| formula | method | remark | thermochemical threshold energy at 0 K [eV] |
|---|---|---|---|
| the gas-phase ion-pair formation e⁻ + V(SH) → V⁺ + SH⁻ + e⁻ | PBE0-D3(BJ)//ωB97X-D3(BJ) | not checked against measurements | 7.80 |
| the gas-phase dissociative electron attachment e⁻ + InMe2(NSi2H6) → InMe(NSi2H6) + CH3⁻ | B2GP-PLYP-D3(BJ)//ωB97X-D3(BJ) | not checked against measurements | 2.69 |
| the gas-phase dissociative electron attachment e⁻ + MoF3Cl → MoF3 + Cl⁻ | CCSD(T)//ωB97X-D3(BJ) | not checked against measurements | -0.31 |
| reaction ScHCl2(g) + e⁻ → ScCl2(g) + H⁻(g) | ωB97M-V//ωB97X-D3(BJ) | not checked against measurements | 2.21 |
| gas-phase dissociative ionization e⁻ + TiCpCl3 → TiCpCl2⁺ + Cl + 2 e⁻ | PBE0-D3(BJ)//ωB97X-D3(BJ) | not checked against measurements | 11.28 |
| the gas-phase dissociative ionization e⁻ + AuF2 → AuF + F⁺ + 2 e⁻ | r²SCAN-D4//ωB97X-D3(BJ) | not checked against measurements; includes a large, rough spin-orbit shift | 21.13 |
| gas-phase dissociative ionization e⁻ + Rh(EtCp)(CO)2 → Rh(CO)2⁺ + EtCp + 2 e⁻ | B2GP-PLYP-D3(BJ)//ωB97X-D3(BJ) | not checked against measurements; a ground state's spin is unsure | 12.11 |
| the gas-phase ion-pair formation e⁻ + SiMe2(SiH3) → SiMe(SiH3)⁺ + CH3⁻ + e⁻ | B2GP-PLYP-D3(BJ)//ωB97X-D3(BJ) | not checked against measurements | 10.45 |
| the gas-phase dissociative electron attachment e⁻ + FeCpEt(CO) → FeCpEt⁻ + CO | r²SCAN-D4//ωB97X-D3(BJ) | not checked against measurements; a ground state's spin is unsure | 1.07 |
| electron-attachment-induced dissociation of gaseous CdF into F⁻ and a neutral cadmium atom | PBE0-D3(BJ)//ωB97X-D3(BJ) | not checked against measurements | -0.71 |
| gas-phase dissociative electron attachment e⁻ + AlMe2(CH2Ph) → AlMe(CH2Ph) + CH3⁻ | PBE0-D3(BJ)//ωB97X-D3(BJ) | not checked against measurements | 3.46 |
| gas-phase dissociative ionization e⁻ + AlCl(OtBu) → Al(OtBu)⁺ + Cl + 2 e⁻ | ωB97M-V//ωB97X-D3(BJ) | not checked against measurements | 11.44 |